Crystal  System  Method  Remark  Shift of the metal/oxide barrier for electrons (positive toward higher effective work function) [eV]
Cl_N in the a-HfO2/a-SiO2 stack between TiN(001) contacts with 1.7 excess O per nm²  in the electrode's outer plane at interface 1 (with the amorphous HfO2), at a site bonded to 5 Ti, 8.6×10¹³ per cm²  GGA-PBEsol  one site in one model; only its sign was checked against measurements  -0.10